Computed values

Calculations on Ge2SbGaTe5 (P3m1) with rSCAN (remark: doubtful: it includes the strain energy of another functional's geometry) yield a formation enthalpy of -0.08 eV/atom.
With SevenNet-0+D3(BJ) (machine-learned potential), we obtain for Cd2Zn2S3Se (R3m) a formation enthalpy of -0.70 eV/atom.